[r²SCAN] Ac1 Cs1 O6 Zr2 [Pmma, orthorhombic]: theoretical density = 7.14 g/cc, cohesive energy = 6.72 eV per atom
[r2SCAN, of the electrons alone, at long wavelengths] AsPO4 [Cc]: optical index n = 1.799, birefringence = 0.217
[r2SCAN+rVV10] Au1 Pd2 Se3 Te3 [P31m, trigonal]: cell volume per atom = 22 Å^3/atom
[r²SCAN] YbRh6Si4 [P-6m2]: formation energy = -1.0 eV per atom
[r2SCAN+rVV10] Ba2 Li1 Sb3 [I4mm, tetragonal]: formation energy = -1.0 eV per atom
[r2SCAN, of the electrons alone] K6 Pd1 Te2 [P6̄, hexagonal]: birefringence = 0.272, optical index n = 2.209
[r²SCAN] sulvanite-type Cu₃NbSe₄: theoretical density = 5.48 g/cc, decomposition energy ΔEd (compound minus competing phases) = -94 meV/atom, cohesive energy = 4.14 eV per atom
[r²SCAN] SbOCl [C2/m]: theoretical density = 4.18 g/cc, decomposition energy ΔEd (compound minus competing phases) = 9 meV/atom, cohesive energy = 3.51 eV per atom [experiment: SbOCl (P21/c): density 4.31 g/cm³]
[r²SCAN] Bi1 Ca1 Ni1 [F4̄3m, cubic]: theoretical density = 7.35 g/cc, decomposition energy ΔEd (compound minus competing phases) = 206 meV/atom, cohesive energy = 3.43 eV per atom, DOS(EF) = 0.96 per eV per atom
[r2SCAN, from the optical spectrum] Ag4 Zr5 [I4/mmm, tetragonal]: ħω_p (Drude) = 3.98 eV
[at 1064 nm, r2SCAN carried to HSE06's gap by Miller's rule] Al1 Ca1 N3 Si1 [Cm, monoclinic], wavelength: 1064: largest phase-matchable effective SHG coefficient at 1064 nm = 0.00 pm/V, squared phase-matched non-linear coefficient over refractive index cubed at 1064 nm = 0.00 pm²/V², powder SHG coefficient at 1064 nm = 1.26 pm/V, largest nonlinear optical coefficient d at 1064 nm with all waves polarised in the same direction = 2.44 pm/V
[r²SCAN] Ge1 S5 Sr4 [P2₁/m, monoclinic]: formation energy = -2.0 eV per atom